DFT results

Q: What does HSE03 give for the (110) Zr₃TiMo₂N₆ surface (space group C2/m) (8.9-Å-thick slab)?
A: The calculated bandgap energy is 0.00 eV.

Q: What does r2SCAN give for O_F in Rb₂NbF₆ (space group P3̄m1) (doped with 5.56% oxygen) (remark: doubtful: the cells may differ in a second way, such as a distortion that only some of them made, so their differences needn't come from the stated change)?
A: The lattice parameter a is 6.245 angstrom, the cell parameter along the c axis is 4.525 angstrom and the ΔV/V (per-atom volumes) is 1.620 %.

Q: What does PBEsol give for Fe_Co (site 3 of 4) in Ta₃NbCo₈ (space group P3m1) (1 out of 24)?
A: The density of electronic states g(E) within roughly 0.4 eV on either side of the Fermi level is 1.391 states/eV per atom, the spin polarisation in the vicinity of the Fermi level is -4.01 % and the largest atomic spin magnetic moment is 1.291 μ_B.

Task: estimate the r2SCAN result for Au_Pd (next to 8 Fe and 4 Pd) in Mn₃Fe₂Pd₂Ni₃ (space group P4mm) (doped with 12.5% gold).
Answer: density of electronic states g(E) within roughly 0.4 eV on either side of the Fermi level 0.543 states/eV per atom, spin polarisation in the vicinity of the Fermi level -49.33 %, total spin magnetic moment of the cell 83.82 μ_B and largest atomic spin magnetic moment 3.956 μ_B